Computed values

Formula, Symmetry, System, Theory, Computed band-gap energy [eV]
HfGeO4, P21/c, -, DFT-r2SCAN, 3.3
B2Al5P7, R3m, pressurized to 6 GPa, DFT-HSE06, 1.6
C2H6Zn, P2_1/c, pressurized to 4 GPa, r2SCAN+D4, 4.3
C12H10Cl2ZnN2O4, P-1, -, r2SCAN+D3(BJ), 2.6
Ca2FeTaO6, P4/mmm, -, PBEsol+DMFT, 0.0
WNi7, Fm-3m, +2.4% uniaxial strain along [111], DFT-HSE06, 0.0
Pt5Zn3, Pbam, -, DFT-r2SCAN, 0.0
Fe2Al3Si, Fd-3m, -, DFT-PBEsol, 0.0
CFN, Imm2, -, B1WC, 7.5
NiCO5, P1, 90° spin spiral, DFT (LDA), 0.2
Cs3NiO2, P4_2/mnm, -, LDA+SOC, 0.0
Sc3TiPd4, I4/mmm, (001) in-plane biaxial strain of -1%, DFT-r2SCAN, 0.0